## K2NiF4-type rubidium tetrafluorozincate
DFT-PBE results
mass per unit volume: 4.18 g/cm3
E_hull (compound itself excluded from the hull): -13 meV per atom
atomization energy per atom: 3.62 eV atom⁻¹

## HfRe2B2C (P4/mmm)
DFT-r2SCAN results
total magnetic moment per atom: 0.0 Bohr magnetons per atom

## RbTlSe2 (I-42d)
DFT-PBE results
atomic volume: 38 Å³/atom

## BaAgO2Br (Cmcm)
r2SCANh results
computed Eg: 2.3 eV